formula	symmetry	case	method	N(E) within ~0.2 eV of EF [states/eV per atom]	spin polarization near EF [%]	single-crystal elastic constant C11 [GPa]	single-crystal elastic constant C12 [GPa]	single-crystal elastic constant C13 [GPa]	single-crystal elastic constant C33 [GPa]
Ni7Ga	I4/mmm	on the lattice of Fe7Ga	DFT (PBEsol)	1.436	-51.23	301.4	25.07	181.8	147.9